{"compound": "B2 AgCl", "method": "rSCAN", "calculated band gap [eV]": 1.1, "experimental value": "AgCl (Fm-3m): band gap = 3.2 eV (298 K)"}
{"compound": "SrPbGeO4", "space_group": "P212121", "system": "+2.25% biaxial strain in the (010) plane", "method": "HSE06@PBE", "calculated smallest direct gap [eV]": 4.847}
{"compound": "ordered Ge0.625Si0.375", "space_group": "P3m1", "system": "(0001) biaxial strain, ε = +1.2%", "method": "Tersoff (force field)", "volume [Å³/atom]": 22}
{"compound": "CsInOS", "space_group": "Pmm2", "system": "pressurized to 1.5 GPa", "method": "PBE", "calculated smallest direct gap [eV]": 0.586}